DFT results

Cd_C in zinc-blende silicon carbide (charge +4, defect conc. 1E20 cm-3, w/o free-carrier scattering) was studied in HSE06 (partly with r2SCAN force constants) + T-matrix and Boltzmann transport (remark: the same calculation in r2SCAN missed its lab check on dopants that give free carriers; the defect's scattering is probably a little low; from a small supercell, whose images affect the defect strongly; rough, as an atom is too loosely held to be harmonic), where its lattice thermal conductivity at 300 K with a boundary scattering length of 20 nm equals 28.4 W/m·K, its lattice thermal conductivity at 300 K with a boundary scattering length of 100 nm equals 61.9 W/m·K and its lattice thermal conductivity at 300 K with a boundary scattering length of 1000 nm equals 113 W/m·K.

The reaction N-H* + Hf(NMe2)4 → N-Hf(NMe2)3* + HNMe2 (first ligand exchange) on amorphous Si3N4 with 4.3 NH2 and 4.3 NH per nm² (1.16 nm² supercell) was studied in r2SCAN+rVV10 (remark: this method missed its lab check on barriers; its edge-sharing tetrahedra may be unusually reactive; one patch of a glass that a learned potential made), where its transition state energy with respect to the isolated reactants equals -0.76 eV, its E_b,rev referenced to the adsorbed products equals 0.66 eV and its overall energy barrier including desorption (largest rise from any state to a later one) equals 0.70 eV.

the reaction SiF3CH3* → CH3* + SiF3* on Si-terminated tetragonal MoSi2(112) was studied in harmonic transition-state theory on r2SCAN+rVV10//rev-vdW-DF2 (remark: the same calculation in rev-vdW-DF2 missed its lab check on barriers), where its 200 °C forward rate constant, log10(k/s⁻¹) equals -5.9, its 300 °C forward rate constant, log10(k/s⁻¹) equals -2.8, its 400 °C forward rate constant, log10(k/s⁻¹) equals -0.7, its log10(k_rev/s⁻¹) at 300 °C, per site at unit coverages equals -10.5 and its log10 of the probability of reaction per surface impingement from the gas at 300 °C equals -15.7.

an isolated system of one neutral chlorine atom and one neutral scandium atom (spin treatment: unrestricted, state: lowest found) was studied in scalar-relativistic r2SCAN, where its spin-squared expectation value ⟨S²⟩ at 0.15 Å equals 0.91, its spin-squared expectation value ⟨S²⟩ at 0.2 Å equals 0.25, its spin-squared expectation value ⟨S²⟩ at 0.25 Å equals 0.00, its spin-squared expectation value ⟨S²⟩ at 0.3 Å equals 2.00, its spin-squared expectation value ⟨S²⟩ at 0.35 Å equals 0.00 and its spin-squared expectation value ⟨S²⟩ at 0.4 Å equals 0.00.

Within rev-vdW-DF2, the reaction cyclo[C(CH3)(NCH3)N(CH3)Si]* → SiN(C(CH3)(NCH3))(CH3)* on Ru(10-11) (remark: DFT didn't follow the whole path) is found to have a TS C···Si distance (bond cleavage) of 2.50 angstrom, an absolute value of the transition-state imaginary frequency, frozen slab of 94 cm^-1, a q_Bader(ads) at the TS of 0.25 e and a ΔZPE‡ (forward) of -0.01 eV.

a short-circuited metal-ferroelectric-metal capacitor of P4mm PbTiO3(001) with SrO-terminated SrRuO3(001) as the metal (9 cation planes thick, ending in TiO2, cubic perovskite SrRuO3 strained to fit the film, abrupt single-domain model, polarity named as it started) was studied in RPBE on r2SCAN+rVV10 geometries (remark: the same calculation in HSE06 missed its lab check; the film is so thin that its interfaces distort its middle; the film lost most of its polarization as it relaxed; sensitive to spin), where its conduction-band offset from the electrode Fermi level (P away from the interface) equals 0.57 eV, its electron barrier height for polarization directed toward the interface equals 0.54 eV, its p-type SBH (polarization away from the interface) equals 0.99 eV and its hole barrier height for polarization directed toward the interface equals 1.02 eV.

The reaction SiH3* → SiH2* + H* (decomposition of an adsorbed fragment; the group's H moves to a surface Ge atom that is bonded to its site, and its Si atom bonds to a surface Ge atom that is bonded to its site) at neighbouring atoms of two dimers in one row (Ge-SiH3 and Ge-H) on otherwise clean Ge(001)-2×1 (2.56 nm² cell) was studied in rev-vdW-DF2//r2SCAN+rVV10 (remark: r2SCAN+rVV10 missed its lab check on barriers; a state with two lone dangling bonds may have a lower, spin-polarized form), where its forward activation energy equals 0.65 eV and its E_a,rev equals 0.26 eV.

Within r2SCAN+rVV10//rev-vdW-DF2, NH2 adsorbed on Rh(111) precovered with 1.9 acac per nm² (1.57 nm² cell, acac: acetylacetonate) (remark: the same calculation in rev-vdW-DF2 missed its lab check on clean surfaces; the slab's lower magnetic state isn't used; the clean surface's cell may differ in width) is found to have a shift in adsorption energy vs. the clean surface (positive if weaker) of -0.03 eV.

a free pair of neutral tantalum atoms (lowest state found, referenced to the free atoms) was studied in scalar-relativistic r2SCAN (remark: not checked against measurements; lacks spin-orbit coupling, which matters here), where its interaction energy at a separation of 1.8 Å equals -0.528 eV and its interaction energy at a separation of 2 Å equals -3.449 eV.

polar orthorhombic (Pca21) HfO2 with Sr on 3.12% of the cation sites and compensating vacancies on 1.56% of the O sites ((111) film at 0% biaxial strain, one quasi-random Hf31SrO63 cell) was studied in r2SCAN+rVV10 (remark: not checked against measurements), where its average low-frequency dielectric constant at constant strain equals 21.0, its low-frequency dielectric constant along the growth direction at constant strain equals 21.4, its orientationally averaged ε_∞ equals 4.68, its clamped static relative permittivity along a (long axis) equals 18.9, its clamped static relative permittivity along b equals 22.2 and its static dielectric tensor component ε_33 at fixed strain, with 3 along the polar axis c equals 22.0.

Within PBEsol on HSE06 geometries, Ag_i in alpha-quartz silicon dioxide (charge +2, spin 1/2, about C2 symmetry, nucleus: Ag with 6 O at 2.06 to 2.50 Å, part of the defect and with the most spin) is found to have an integrated spin magnetization in the atom's Voronoi volume of 0.425 electrons.

Within ωB97M-V/SMD//B3LYP-D4, the aqueous cleavage of the Sn-O bond of Sn(CH3)(OH)2-OSn(OH)2CH3 (a cluster model of a tin-oxo resist) by HF2⁻ with NH4⁺ (pathway with the new ligand coordinating to the metal first, 3 additional explicit waters, preformed etchant complex at 1 mol/L) (remark: this method missed its lab check; the change with temperature is unreliable; the metal has fewer neighbors than in many solids, so may react far more easily than its film; the metal may hold too few waters; ωB97M-V's barriers on metals are below measured ones; forms with a further bridge, which can be much lower, were left out) is found to have an overall free-energy barrier ΔG‡ (80 °C, largest climb from the reactants or any earlier minimum) of 40.3 kJ/mol and a log10 of the per-bond transition state theory rate in s⁻¹ at 80 °C with 1 M preformed etchant complex of 6.9.

Within optB88-vdW//rev-vdW-DF2, cyclo[C(CH2CH3)(SiH3)CHCHCHCH]* → EtCp* + SiH3* on Ni/Si-terminated NiSi(111) (remark: not checked against measurements) is found to have an energy of reaction with all species adsorbed separately of -1.20 eV.

Within r²SCAN, an In atom (bonded to 5 O; 3.57 Å from the defect) at interstitial H (charge -1; as H on metal; nearest metals Ga at 1.7 Å, In at 2.0 Å, In at 2.4 Å, In at 3.2 Å and Ga at 3.4 Å) in amorphous InGaZnO4 of low density (4.75 g/cm³) (remark: such values missed their lab check, which had only other elements; a learned potential made the glass; usually not the lowest form at this charge) is found to have a nuclear quadrupole interaction constant C_Q(¹¹⁵In) of 138 MHz and a η_Q of 0.07.

The reaction Ru(tmm)(CO)3 → Ru(tmm)(CO)3* (between the inhibitors; Ru(tmm)(CO)3 = tricarbonyl(trimethylenemethane)ruthenium) at a full inhibitor layer of (dimethylamino)trimethylsilane (bound by SiMe3(NMe2) → SiC5H14N* + ½ H2; 2.0 per nm²) on clean Mo(110) surface (A = 1.54 nm², P = 10 Pa) was studied in transition-state theory on rev-vdW-DF2//r2SCAN+rVV10 (remark: not checked against measurements; from a constrained structure, not a true saddle; its electronic state is in doubt; the inhibitors move aside, over an unknown barrier; the top may be a constrained point on the way into the layer; with estimated vibrations), where its Arrhenius parameter E_a for the rate constant from the adsorbed state at 250 °C equals 0.55 eV and its decadic logarithm of the rate coefficient in s⁻¹ for reaction out of the adsorbed state at 250 °C equals 6.2.

aqueous HBr (singlet) was studied in B3LYP-D4/C-PCM with no outer waters, where its harmonic wavenumber equals 2565 cm-1.

Within PBEsol ΔSCF on r2SCAN+rVV10 geometries, an O atom (bonded to H and C, and to Al of the surface; donating an H bond to O) of intact adsorbed hexafluoroacetylacetone (enol) on bare NiAl(110) (coverage 1.08 per nm²) (remark: its lab check passed, but had no case like this) is found to have an O 1s core-electron binding energy (CEBE) from E_F on a scale anchored to one measured line of 533.22 eV.

Within r²SCAN, wurtzite Al0.67Sc0.33N with Be on 8.33% of the cation sites and O on 8.33% of the anion sites (stress-free, one quasi-random Al28Sc16Be4N44O4 cell, uniform polarization reversal through the layered hexagonal structure) (remark: not checked against measurements) is found to have a ΔE_sw (switching barrier) of 101.1 meV per formula unit, an energy of the polarization-reversed state with respect to the starting state, for a fixed dopant arrangement of 5.9 meV per formula unit and a P_sp (half the switching charge along c) of 104.4 μC/cm2.

the gas-phase ion-pair formation e⁻ + (COF)2 → OCFCO⁺ + F⁻ + e⁻ (parent molecule: oxalyl fluoride) was studied in PBE0-D3(BJ)//ωB97X-D3(BJ) (remark: not checked against measurements), where its 0 K thermochemical threshold energy equals 10.59 eV.

S_O in monoclinic hafnia (P21/c) (O site with Hf coordination number 3 and average bond distance 2.08 Å, supercell moment 0 μB for charge +4, 1 μB for charge +3, metastable atomic arrangement for charge +3) was studied in HISS (remark: it has rearranged away from the named sites; the same atoms are lower as another defect; a lower electronic state was found; one charge is never the lowest (negative U); such values missed their lab check), where its luminescence band width at 0 K for capture of an electron by the defect with charge +4 equals 0.47 eV.

Ga_Cu at the ESF on the (111) plane in copper (Fm-3m) was studied in RPBE on r2SCAN geometries (remark: not checked against measurements), where its E_seg at the site nearest the fault plane, negative for binding equals -0.034 eV and its segregation energy at the lowest-energy site near the fault (negative = bound) equals -0.040 eV.

Within PBE0-D3(BJ), the gas-phase reaction TeI2 + H2O → TeI(OH) + HI (remark: not checked against measurements) is found to have a ΔH_298K for the reaction of 102.4 kJ/mol and a reaction entropy at 298 K and 1 bar of 6 J/(mol K).

A C atom (in C3H7Cl2Si; bonded to 2 H and 2 C) of reacted Si(nPr)Cl3 (split into C3H7Cl2Si (on Ti) and Cl (on Ti)) on clean TiN(100) surface (surface coverage 0.86 nm⁻²) was studied in RPBE ΔSCF on r2SCAN+rVV10 geometries (remark: not checked against measurements; other products may be lower; the hole is probably overscreened in this small cell; a charge-transfer final state, so the main line may lie higher), where its core-level C 1s binding-energy shift (relative to C bonded to 2 H and 2 C in gaseous Si(nPr)Cl3, after adding the adsorbate-free surface's work function) equals -2.58 eV.

Within r2SCAN with semicore states, an O atom (bonded to 1 In and 3 Zn at 2.00 to 2.12 Å) in amorphous ternary oxide containing indium and zinc in a mole ratio of 1 to 3 (quenched sample no. 4, free of defects) (remark: such values missed their lab check; a learned potential made the glass; the sign means little, as η is near 1) is found to have a ¹⁷O quadrupole coupling C_Q (eQV_zz/h) of 1.34 MHz.

Ce-alloyed polar Pca2₁ Hf0.5Zr0.5O2 with Ce on 6.25% of cation sites ((001) film with ε_xx = ε_yy = -2% in the film plane, one quasirandom Hf15Zr15Ce2O64 supercell, monodomain, index 1 for the long axis, index 3 for the polarization direction relative to fluorite) was studied in PBEsol (remark: not checked against measurements), where its elastic tensor component C44 equals 86 GPa, its elastic tensor component C55 equals 93 GPa and its elastic tensor component C66 equals 137 GPa.

Within RPBE on rescaled rev-vdW-DF2 geometries, subsurface interstitial O under the Ir(111) surface (1.7 O atoms/nm², most stable site up to 2.15 Å deep) (remark: the same calculation in rev-vdW-DF2 missed its lab check on pure metals) is found to have an absorption energy (μ_O = E(H2O) − E(H2), gas-phase references, exothermic negative) of 3.80 eV and an energy relative to the O adatom of 2.99 eV.

the bimolecular gas-phase abstraction step CH3 + PtF6 → CH3F + PtF5 was studied in PW6B95-D3(BJ)//ωB97X-D3(BJ) (remark: the same calculation in ωB97M-V missed its lab check on activation energies; spin-contaminated; part of the path wasn't followed, so the barrier may be higher; strong spin-orbit coupling is left out), where its transition-state enthalpy at 298 K (relative to the separated reactants, doublet path) equals -42.1 kJ/mol.

the gas-phase dissociation SiCpCl → SiCl + Cp was studied in r2SCAN-D4//ωB97X-D3(BJ) (remark: not checked against measurements), where its BDE(0 K) equals 3.07 eV.

Within ωB97X-D3(BJ), the gas-phase formation of Mo(NH2NH)F5 and HF from MoF6 and N2H4 by protonolysis is found to have a d(Mo–N) of the new bond in the first product of 2.01 angstrom, a Mayer bond order of the first product's new molybdenum–nitrogen bond of 1.60, a Hirshfeld stockholder charge on the first product's molybdenum atom of 1.00 e, a r(H–F) for the bond formed in the second product of 0.93 angstrom and a Mayer bond order of the second product's new hydrogen–fluorine bond of 0.97.

the gas-phase reaction Zr(nPr)Cl3 → ZrHCl3 + propene was studied in transition-state theory on PBE0-D3(BJ) (remark: not checked against measurements; the saddle lies below the separated products), where its lg(k∞/s⁻¹) at T = 200 °C equals 0.4, its lg(k∞/s⁻¹) at T = 300 °C equals 2.6 and its lg(k∞/s⁻¹) at T = 400 °C equals 4.1.

Within rev-vdW-DF2, Si3H8 on the Si-terminated IrSi(011) surface (axes b < a < c) (remark: this method missed its lab check on binding energies; some starts fell apart, so it may be short-lived) is found to have a ΔG of adsorption at 200 °C and a pressure of 10 Pa, harmonic adsorbate model of 0.64 eV, a ΔG of adsorption at 300 °C and a pressure of 10 Pa, harmonic adsorbate model of 0.90 eV and a ΔG of adsorption at 400 °C and a pressure of 10 Pa, harmonic adsorbate model of 1.15 eV.

Within HSE06, F_As in zinc-blende boron arsenide (neutral charge state, relaxed off-site F configuration) (remark: from a small supercell, whose images affect the defect strongly) is found to have a distance r(F–B) to the nearest B (counting atoms neighbouring F or its initial position) of 1.41 angstrom, a F–B bond-stretching force constant (closest B atom among the neighbours of F and of its original site) of 20.4 eV/Å², a distance r(F–B) for the 2nd to 4th nearest of the B atoms adjacent to F or to its site before relaxation of 2.60 angstrom and a stretching constant k(F–B) for the 2nd–4th nearest B among atoms neighboring F or its starting site of 0.4 eV/Å².